Simulation summary

Calculations on Al2Ga2N2PAs (space group Fmm2) with r2SCAN meta-GGA yield a mean interatomic distance between aluminum and its 4 nearest neighbouring atoms of 2.154 Å.
With r2SCAN meta-GGA, we obtain for Cs2ScAlTe4 (space group C2) a mean interatomic distance between aluminum and its 4 nearest neighbouring atoms of 2.640 Å and a mean interatomic distance between scandium and its 4 nearest neighbouring atoms of 2.771 Å.
With r2SCAN meta-GGA, we obtain for triclinic AlIn5SbAs5 (space group P1, triclinic) a mean interatomic distance between aluminum and its 4 nearest neighbouring atoms of 2.573 Å.